Computed values

Compound & Space group & System & Theory & Remark & Highest zone-center phonon [cm⁻¹] \\
\hline
Ni4GaAlSn2 & Pmmm, #47 & - & MACE-MPA-0 (machine-learned potential) & without LO-TO splitting & 278 \\
SnHfF6 & Fm-3m, #225 & - & PET-MAD-S 1.6 (machine-learned potential) & without LO-TO splitting & 619 \\
VCrPt4 & Pmmm, #47 & +3% uniaxial strain along [010], other dimensions held & SevenNet-l3i5 (machine-learned potential) & without LO-TO splitting & 215 \\
Ag2TiSe3 & Imm2, #44 & - & DFT (PBEsol) & without LO-TO splitting & 334 \\
KMg2Cd2Sb3 & R-3m, #166 & - & DFT (r2SCAN) & without LO-TO splitting & 297 \\
TaPt2 & Immm & - & DFT (r2SCAN) & without LO-TO splitting & 171 \\
AsTe3 & P4/mmm, #123 & - & DFT (PBEsol) & without LO-TO splitting & 170 \\
NiAs-type PtSn & P63/mmc & +0.8% biaxial strain in the (11-20) plane & WC & without LO-TO splitting & 185 \\
Hf2TiS3Se3 & R3, #146 & - & r2SCAN+rVV10 & without LO-TO splitting & 321 \\
Ta2Ni3Rh & R-3m & - & DFT (PBEsol) & without LO-TO splitting & 402 \\
Cs2Al2N2S & C2/m, #12 & - & DFT (r2SCAN) & without LO-TO splitting & 694 \\
Cs3AuI2 & I4/mmm & - & PBEsol+D3 & without LO-TO splitting & 85 \\
Pt3Au2Cu & P-3m1, #164 & -1% uniaxial strain along [1-100] & SevenNet-l3i5 (machine-learned potential) & without LO-TO splitting & 223 \\
C54 TiSi2 & - & - & MACE-MPA-0 (machine-learned potential) & without LO-TO splitting & 375 \\
Ta2CB & P-6m2, #187 & - & DFT (PBEsol) & without LO-TO splitting & 713 \\
HfAl2 & Cmmm, #65 & - & SevenNet-l3i5 (machine-learned potential) & without LO-TO splitting & 334 \\
FrLiMgTeSe & C2221, #20 & - & DFT (r2SCAN) & without LO-TO splitting & 376 \\
HfTa2WO10 & P4mm & +5.4% shear strain between [110] and [001] & DFT (PBEsol) & without LO-TO splitting & 1019 \\
TaCuAl2 & P4/mmm, #123 & - & PET-OMAD-S (machine-learned potential) & without LO-TO splitting & 363 \\
Pb3SnSTe3 & R3m & +1% uniaxial strain along [0001] & DFT (PBEsol) & without LO-TO splitting & 181 \\
NbBTe & R-3m & - & HSE06+D3(BJ) & without LO-TO splitting & 662 \\
LaScTa2O8 & C2, #5 & - & DFT (r2SCAN) & without LO-TO splitting & 805 \\
BaYCuSe3 & Cmcm, #63 & - & hybrid DFT (HSE06) & without LO-TO splitting & 204 \\
Pb2Sn2SeTe3 & R3m, #160 & -1% biaxial strain in the (0001) plane & hybrid DFT (HSE06) & without LO-TO splitting & 146 \\